CsRb₂Ag₃As₂ (No. 166) by PET-OMat-S (machine-learned potential) -> mean atomic volume 32.6 A^3/atom
VNi₅ (No. 12) by GGA-PBEsol -> lowest optical phonon frequency at Γ (imaginary shown as negative) 183.1 cm⁻¹